DFT results

Within r2SCAN+rVV10, NaAgCdS2 in P3m1 is found to have a shear modulus of 16 GPa and a Young's modulus of 42 GPa. Within r2SCAN+rVV10, the yttrium ruthenium germanide Y2Ru3Ge5 in Ibam is found to have a shear modulus of 79 GPa and a Young's modulus of 202 GPa. FeCo3Ge in R3m was studied in r2SCAN, where its shear modulus equals 91 GPa and its Young's modulus equals 235 GPa. the Y-Co-Al compound Y2Co2Al in Immm was studied in r2SCAN, where its shear modulus equals 36 GPa and its Young's modulus equals 95 GPa. Within r2SCAN, Fe5Co4 in I4/mmm is found to have a shear modulus of 112 GPa and a Young's modulus of 282 GPa. WC-type HfS in P-6m2 was studied in r2SCAN, where its shear modulus equals 101 GPa and its Young's modulus equals 250 GPa. Within r2SCAN, Sc2(SeO3)3 in P63/m is found to have a shear modulus of 13 GPa and a Young's modulus of 31 GPa. Within r2SCAN, pyrochlore Y2V2O7 is found to have a shear modulus of 95 GPa and a Young's modulus of 247 GPa.